Computed values

With PBEsol on HSE06 geometries, we obtain for Sn on Si's site next to interstitial Cr in diamond cubic Si [Fd-3m] (charge +1, spin 5/2, about C2v symmetry, nucleus: Si with 4 Si at 2.33 to 2.35 Å, 4.8 Å from the atom with the most spin, mean of 2 alike) (remark: the isotropic part lacks core polarization) an isotropic hyperfine constant a(²⁹Si) of -3.16 MHz and an anisotropic ²⁹Si hyperfine constant b (A∥ = a + 2b) of -0.40 MHz.
Calculations on the Li–Si complex (Li(Al)–Si(Al)) in w-aluminum nitride (charge 0, spin 1/2, about C1 symmetry, nucleus: Si with 4 N at 1.71 to 1.80 Å, part of the defect, 3.78 Å from the atom with the most spin) with DD-PBE0 on HSE06 geometries (remark: the isotropic part lacks core polarization) yield an isotropic hyperfine constant a(²⁹Si) of 1.00 MHz and an anisotropic ²⁹Si hyperfine constant b (A∥ = a + 2b) of -0.25 MHz.
Calculations on the Y–H complex (Y(Zr)–H(i)) in zircon (ZrSiO4) (charge -1, spin 1/2, about C1 symmetry, nucleus: Si with 4 O at 1.59 to 1.68 Å, 3.9 Å from the atom with the most spin) with r2SCAN on HSE06 geometries (remark: this charge is never the stable one; the isotropic part lacks core polarization) yield an isotropic hyperfine constant a(²⁹Si) of -6.37 MHz and an anisotropic ²⁹Si hyperfine constant b (A∥ = a + 2b) of -0.47 MHz.
Calculations on P on Si's site next to Si on Hf's site in HfSiO4 [I41/amd] (charge 0, spin 1/2, about C1 symmetry, nucleus: Si with 3 O at 1.75 to 1.78 Å, part of the defect and with the most spin) with r2SCAN on HSE06 geometries (remark: the isotropic part lacks core polarization) yield an isotropic hyperfine constant a(²⁹Si) of -2613 MHz and an anisotropic ²⁹Si hyperfine constant b (A∥ = a + 2b) of -47.0 MHz.